Q: What does r²SCAN give for HfAl2Mn3 in P4/mmm (+5.4% shear strain between [100] and [001])?
A: The magnetic moment is 1.5 μB/atom.

Task: estimate the AM05 result for Co$_{2}$NiAl$_{2}$ in R3m, No. 160.
Answer: magnetic moment 0.4 μB/atom

Task: estimate the PBEsol+SOC result for EuCo$_{2}$P$_{2}$ in I4/mmm, No. 139.
Answer: magnetic moment 1.6 μB/atom

Q: What does r²SCAN+rVV10 give for Cr3WSb8 in P422 (-3.6% biaxial strain in the (110) plane)?
A: The magnetic moment is 0.8 μB/atom.